Simulation summary

compound; symmetry; functional; remark; top zone-centre optical mode [cm^-1]
BaSnCl₄; #123; DFT-PBEsol; without LO-TO splitting; 205